Computed values

| Crystal | Symmetry | Case | Theory | Result | experiment |
|---|---|---|---|---|---|
| trigonal IrPd₂Te₆(101̄0) slab | P3̄1m | d_slab = 18.5 Å | DFT (LDA) | density of states within about 0.2 eV of the Fermi energy 0.514 states/eV per atom | - |
| Ti4NbAl5 | Cm | Pb substituting for Al (next to 6 Al, 2 Nb and 4 Ti), 1 in 15 | PET-MAD-S 1.6 (machine-learned potential) | ΔE_sub 1.53 eV | - |
| cubic IrAsSe | P2₁3 | - | DFT-HSE06 | D_calc 10.97 g/cm3; ⟨dNN⟩ 2.431 Å; a-axis length 5.940 Å; avg. distance from Se to its 4 NNs 2.481 Å | IrAsSe (pyrite-type derivative): density = 10.97 g/cm³ (298 K, X-ray density) |
| orthorhombic MgHg₂Se₃(010) slab | Imm2 | d_slab = 12.9 Å | DFT-HSE06 | ionization energy 6.27 eV | - |